Simulation summary

compound & symmetry & system & method & remark & result \\
\hline
Co$_4$ZnGa$_3$ & R$\bar{3}$m, rhombohedral & (10$\bar{1}$0) surface plane, 4.6 Å film & HSE06 & - & electronic density of states near the Fermi level (within about 0.2 eV) 0.251 states/eV per atom; spin polarization ratio near the Fermi energy 44.02 %; largest on-site spin moment 2.033 μB \\
Au2Ag3 & Fdd2 & (010) surface, 10.5 Å film & LDA & doubtful: a label or description may not fit the structure that was computed & electronic density of states near the Fermi level (within about 0.2 eV) 0.291 states/eV per atom \\
Ti$_3$GaC & P4/mbm, tetragonal & (100) surface plane, 11.6 Å film & mBEEF & - & electronic density of states near the Fermi level (within about 0.2 eV) 0.807 states/eV per atom \\
Rh$_2$CoSb & I4/mmm, tetragonal & (100) surface plane, 7.9 Å film & SCAN+rVV10 & - & electronic density of states near the Fermi level (within about 0.2 eV) 0.591 states/eV per atom; spin polarization ratio near the Fermi energy -6.53 %; largest on-site spin moment 2.071 μB \\